Computed values

r²SCAN+SOC run on BaPdZn2 (R3m) (remark: doubtful: it includes the strain energy of another functional's geometry) finished: E_f = -0.5 eV atom⁻¹
rev-vdW-DF2 run on Hf3TiTe8 (R-3m, no. 166), two-dimensional crystal, 1 layer finished: E_f = -0.7 eV atom⁻¹
DFT-PBEsol run on CoPtAl2 (P21, no. 4) finished: E_f = -0.7 eV atom⁻¹
DFT-r2SCAN run on In3Se4 (Fd-3m, no. 227) finished: E_f = -0.6 eV atom⁻¹
DFT-PBEsol run on Fr2MgS2 (Ibam) finished: E_f = -1.3 eV atom⁻¹
SCAN run on VGeO4 (I41md, no. 109) finished: E_f = -2.3 eV atom⁻¹
AM05 run on YSc2InN4 (C2/m) (remark: doubtful: it includes the strain energy of another functional's geometry) finished: E_f = -1.3 eV atom⁻¹
vdW-DF2 run on Sn2Si7C3 (Cm, no. 8) (remark: doubtful: it includes the strain energy of another functional's geometry) finished: E_f = 0.5 eV atom⁻¹
r²SCAN+D3(BJ) run on Ba5Mg (C2/m, no. 12) finished: E_f = 0.0 eV atom⁻¹
DFT-PBEsol run on In2GaAlO6 (R-3, no. 148) finished: E_f = -2.0 eV atom⁻¹
DFT-PBEsol run on Sr2FePtSn6 (Amm2, no. 38) finished: E_f = -0.5 eV atom⁻¹
DFT-r2SCAN run on Sc2PdGa3 (P63/mmc, no. 194) finished: E_f = -0.7 eV atom⁻¹
MACE-MPA-0 (machine-learned potential) run on CdGe2O5 (P-1, no. 2) (remark: doubtful) finished: E_f = -1.7 eV atom⁻¹
PET-OMAD-S (machine-learned potential) run on In5AlAs6 (R3, no. 146) finished: E_f = -0.2 eV atom⁻¹
rSCAN run on SrPd4Ag (F-43m, no. 216) (remark: doubtful: it includes the strain energy of another functional's geometry) finished: E_f = -0.3 eV atom⁻¹
r²SCAN+rVV10 run on Sr2SnO4 (strontium orthostannate) (P42/ncm, no. 138) finished: E_f = -2.7 eV atom⁻¹
DFT-HSE06 run on Ta4CoSi (I422, no. 97) (remark: doubtful: it includes the strain energy of another functional's geometry) finished: E_f = -0.4 eV atom⁻¹
DFT-r2SCAN run on Co6BSi2 (P-62m) (remark: doubtful) finished: E_f = -0.2 eV atom⁻¹
vdW-DF2 run on Ti6TaIn5 (Cmmm, no. 65) (remark: doubtful: it includes the strain energy of another functional's geometry) finished: E_f = 0.1 eV atom⁻¹
AM05 run on β′-Mg9Si5 (remark: doubtful: it includes the strain energy of another functional's geometry) finished: E_f = -0.1 eV atom⁻¹
BEEF-vdW run on Rh2NiZn3 (P-3m1, no. 164) (remark: doubtful: it includes the strain energy of another functional's geometry) finished: E_f = -0.3 eV atom⁻¹
rev-vdW-DF2 run on RhSeI (P21/m, no. 11) finished: E_f = -0.5 eV atom⁻¹
rVV10 run on Hf2TaS4Se2 (C2/m), sheet, 1 layer finished: E_f = -1.2 eV atom⁻¹
DFT (LDA) run on BaSr2Te2S (C2/c, no. 15) (remark: doubtful: it includes the strain energy of another functional's geometry) finished: E_f = -1.9 eV atom⁻¹
optPBE-vdW run on La2OSe2 (Cmc21, no. 36) (remark: doubtful: it includes the strain energy of another functional's geometry) finished: E_f = -2.7 eV atom⁻¹
DFT-PBEsol run on Ti5ZnSb2 (I4/mcm) finished: E_f = -0.5 eV atom⁻¹
PET-OMAD-S (machine-learned potential) run on CuSn4 (Ccce, no. 68) finished: E_f = 0.0 eV atom⁻¹
MS-PBEl run on Au2AgInSb (P3m1, no. 156) (remark: doubtful: it includes the strain energy of another functional's geometry) finished: E_f = -0.1 eV atom⁻¹
DFT-PBEsol run on CoNi2Ga3 (P4/mmm, no. 123) finished: E_f = -0.4 eV atom⁻¹
vdW-DF3-opt1 run on Zr2Ti2C3 (C2/m, no. 12) (remark: doubtful: it includes the strain energy of another functional's geometry) finished: E_f = -0.9 eV atom⁻¹
DFT-PBEsol run on Ta2NiPd3Au2 (C222, no. 21) finished: E_f = -0.3 eV atom⁻¹
rev-vdW-DF2 run on Y4AgZn (P4/mmm, no. 123) (remark: doubtful: it includes the strain energy of another functional's geometry) finished: E_f = -0.2 eV atom⁻¹